Simulation summary

Q: What does PBE+D3(BJ) give for MgGeN2 [P3m1] (-1.5% biaxial strain in the (0001) plane)?
A: The E_strain is 5.725 meV/atom and the average in-plane stress (tensile positive) is -5.035 GPa.

Task: estimate the HSE06 result for TiSiO4 [F-43m].
Answer: calculated energy band gap 5.81 eV